Calculated properties

| Crystal | Symmetry | System | Method | Remark | Isotropic ²⁹Si hyperfine coupling a [MHz] | Axial ²⁹Si hyperfine coupling b (A∥ = a + 2b) [MHz] |
|---|---|---|---|---|---|---|
| Si-I | - | Au_Si–N_Si complex, charge +1, spin 1/2, about C1 symmetry, nucleus: Si with 4 Si at 2.35 to 2.39 Å, 5.97 Å from the atom with the most spin | DD-PBE0 on HSE06 geometries | the isotropic part lacks core polarization | -10.9 | -3.07 |
| 4H-SiC | P63mc | P_Si–Va_Si complex, 4H polytype, charge 0, spin 3/2, on the hexagonal site of Si and the quasi-cubic site of Si, about Cs symmetry, nucleus: Si with 4 C at 1.84 to 1.90 Å, 3.71 Å from the atom with the most spin, mean of 2 alike | r2SCAN on HSE06 geometries | the isotropic part lacks core polarization | 9.61 | -0.19 |